First-principles data

monoclinic Ag2IrBa8 in C2/m / r²SCAN+rVV10 / zz component of the Ag electric-field-gradient tensor in its principal axis system 6.88 ×10²¹ V/m² / Ag-site field-gradient asymmetry parameter 0.02
monoclinic Ga2SrAs2 in P2/m / DFT (r2SCAN) / pressure coefficient of the band gap dE_g/dP 52.1 meV/GPa / calculated slope of E_g versus the natural logarithm of volume -2.95 eV / calculated direct-gap volume deformation potential a_V -2.95 eV / inverse volume compressibility 56.6 GPa
tetragonal Pt2Rh5Ru in I4/mmm / DFT (r2SCAN) / average Bader charge of Ru 0.26 e / average Bader charge of Rh 0.04 e / average Bader charge of Pt -0.23 e
tetragonal MnBiO4 in I4_1/amd / r²SCAN+U / logarithmic volume derivative of the magnetic moment 0.01 / inverse volume compressibility 110 GPa
orthorhombic GaMoTi3 in Cmcm / DFT (r2SCAN) / lightness (L*) 81 / CIELAB a* (+ red, − green) 1 / b* value 2 / colour coordinate C* (CIELAB) 2
Heusler GaNbNi2 / DFT (r2SCAN) / shear modulus 48.8 GPa / modulus of elasticity in tension 136 GPa / lateral contraction ratio ν 0.39 / density ρ 8.90 g/cc / inverse volume compressibility 203 GPa / universal elastic anisotropy (A_U) 4.1
orthorhombic SnGa2AgBa in Imm2 / DFT (r2SCAN) / wavelength of the dip in reflectivity 510 nm / reflectance R(λ_dip) 51 %
rhombohedral GaYPo2 in R-3m / r²SCAN+rVV10 / nearest-neighbour Y–Po distance 3.17 Å / nearest-neighbour Ga–Po distance 3.23 Å